First-principles data

compound  symmetry  theory  result
Si₅C₄Ge  #119  r2SCAN  a-axis lattice constant 3.181 Å; c-axis length 23.57 Å; mass per unit volume 3.636 g/cm^3; average nearest-neighbour interatomic distance 1.942 Å
NaAgSe  #216  WC  volume per atom 22.4 Å3/atom